Computed values

Formula; Symmetry; Functional; V/N [A^3/atom]
Zr2SiGeO8; I-4m2; r²SCAN; 11